PBEsol run on rhombohedral Zr3HfO8 (space group R-3m) finished: effective mass of electrons = 0.82 m₀
PET-OMat-S (machine-learned potential) run on rhombohedral Tl4As3 (space group R-3m) (remark: without LO-TO splitting) finished: ω_max(Γ) = 98 cm^-1
MACE-MPA-0 (machine-learned potential) run on Pb2BiNbO6 (space group Pmm2) finished: volume = 18.0 Å3/atom
PBEsol run on Nb5MoN6 (space group P-6m2), +1.6% biaxial strain in the (0001) plane, other dimensions held finished: calculated VBM–CBM gap = 0.00 eV
LDA run on hexagonal WTaTe4 (space group P-6m2) (remark: doubtful: it includes the strain energy of another functional's geometry) finished: ΔEf = -0.16 eV per atom
MS2 run on CuO, free-standing 2D crystal finished: average DOS within approximately ±0.2 eV of the Fermi level = 0.411 states/eV per atom
rSCAN run on hexagonal PdCoNi2 (space group P-6m2) finished: calculated VBM–CBM gap = 0.00 eV
r2SCAN run on orthorhombic Bi4O4TeSe (space group Cmmm), +2% uniaxial strain along [010], other dimensions held finished: calculated lowest direct bandgap = 1.145 eV
LDA run on orthorhombic GeSiO4 (space group Pmn21) finished: volume = 8.4 Å3/atom
r2SCAN+D3(BJ)-ATM run on delta-GaSe, +2.4% biaxial strain in the (0001) plane, other dimensions held finished: lowest Γ-point phonon frequency excluding acoustic modes (imaginary reported as negative) = 10.71 cm^-1
PBE run on rhombohedral AlLuSc2O6 (space group R3) finished: ΔEf = -3.37 eV per atom
MACE-MPA-0+D3(BJ) (machine-learned potential) run on orthorhombic AlInAsSb (space group Pmm2), +2.4% uniaxial strain along [001] (remark: without LO-TO splitting) finished: ω_max(Γ) = 315 cm^-1
PBE run on Sn3GeS4, free-standing 2D crystal finished: calculated VBM–CBM gap = 1.20 eV
r2SCAN run on monoclinic ZrCe3O8 (space group C2/m) (remark: doubtful) finished: effective mass of electrons = 6.20 m₀
PBE run on InBAsSb (space group R3m), at 2 GPa finished: volume = 21.2 Å3/atom
r2SCAN run on monoclinic In2GeSiO7 (space group Cm) (remark: doubtful) finished: hole eff. mass (directional harmonic avg.) = 1.882 m₀
r2SCAN run on monoclinic I2O5 (space group P21/c), +1.5% biaxial strain in the (010) plane finished: strain energy = 1.091 meV/atom, average in-plane stress (tensile positive) = 0.739 GPa
PET-MAD-S 1.6 (machine-learned potential) run on InGa5As6 (space group P31m) finished: ΔEf = -0.41 eV per atom
TPSS run on hexagonal PdSi2 (space group P63/mmc) (remark: doubtful: it includes the strain energy of another functional's geometry) finished: ΔEf = 0.12 eV per atom
r2SCAN run on WAs2O7 (space group P21/c), +2.4% biaxial strain in the (010) plane finished: calculated VBM–CBM gap = 3.10 eV
PBE run on InSc3O6 (space group Cm) finished: a-axis lattice constant = 12.00 Å, unit cell dimension b = 3.207 Å, c = 6.842 Å, crystallographic density Dx = 4.550 g/cm^3, average nearest-neighbour interatomic distance = 2.055 Å, β angle of the conventional unit cell = 106.5 degrees
PBE run on GeSi2 (space group Cm), +1.5% uniaxial strain along [001], other dimensions held finished: average nearest-neighbour interatomic distance = 2.401 Å, d_min(Si–first shell) = 2.372 Å, longest Si bond length in the first coordination shell = 2.460 Å
PBEsol run on rhombohedral CaSrO2 (space group R-3m), at 4 GPa finished: volume = 14.7 Å3/atom
PBE run on CoFe2Ni (space group P4mm) finished: net magnetic moment μ = 1.83 μB per atom